First-principles data

crystal, symmetry, system, theory, result
SrCaAuSb, "F-43m, #216", "uniaxial ε_[100] = +1.5%, ε_⊥ = 0", GW (G0W0@HSE06), calculated E_g 0.69 eV
HfAgSn, "P6₃mc, #186", -, WC, mean density of states in a window of roughly ±0.2 eV centred on E_F 0.336 states/eV per atom
HgZn₂CdTe₄, "Pm, #6", -, r²SCAN, hole conductivity effective mass (directional harmonic mean) 0.183 m_e; maximum zone-centre vibrational frequency of the computational cell 176.3 cm-1; ΔE_mix vs. Pmm2 HgZn₃Te₄ and Pmm2 HgCd₃Te₄ 3.995 meV per atom
Na₂In₃Br₄Cl, "C2/m, #12", -, PET-MAD-S 1.6 (machine-learned potential), Voigt–Reuss–Hill shear modulus 7.64 GPa; modulus of elasticity (Hill average) 20.01 GPa; maximum zone-centre vibrational frequency of the computational cell 168.3 cm-1; ΔE_mix vs. C2/m Na₂In₃Br₅ and C2/m Na₂In₃Cl₅ 6.006 meV per atom; ν (Hill average) 0.309; longitudinal acoustic velocity (polycrystalline average) 2.647 km s⁻¹
Cd2HgSe3, Cc, -0.75% biaxial strain in the (001) plane, PBEsol, total energy per atom referenced to zero strain 0.791 meV per atom; mean biaxial stress (tension positive) -0.613 GPa
Lu₄C₂SSe, "P-6m2, #187", -, rVV10, calculated E_g 0.00 eV
Br₂ICl, "C2/m, #12", +3% (001) biaxial strain, LDA, calculated smallest direct gap 1.219 eV
Fe₂CoNiPd₄P₄, "I-42m, #121", -, PET-OMat-S (machine-learned potential), bulk modulus 180 GPa